Q: What does DFT-r2SCAN give for the (10-1) face of FeCoGe2 (P21, monoclinic)?
A: The workfunction is 4.75 eV.

Q: What does r²SCAN+rVV10 give for the (110) face of BiNb3SbTe5 (Fmm2, orthorhombic)?
A: The workfunction is 4.72 eV.

Q: What does DFT-r2SCAN give for the (131) face of RuAlB (Cmcm, orthorhombic)?
A: The workfunction is 4.47 eV.

Task: estimate the DFT-r2SCAN result for the (100) face of CdIr3O8 (Cmmm, orthorhombic).
Answer: workfunction 6.25 eV